Calculated properties

| compound | symmetry | theory | computed band gap [eV] |
|---|---|---|---|
| Ga4GeSb2Te | No. 82 | G0W0 with spin-orbit coupling | 0.80 |